Computed values

| Formula | Symmetry | System | Functional | Remark | Result |
|---|---|---|---|---|---|
| (100) MgRh2Ni surface | I-4m2 | 5.6-Å-thick slab | vdW-DF | - | work function 4.19 eV |
| (110) YbGa surface | Pm-3m | 12.4-Å-thick slab | DFT (r2SCAN) | doubtful: two programs disagree under PBEsol | density of states within about 0.2 eV of the Fermi level 0.388 states/eV per atom |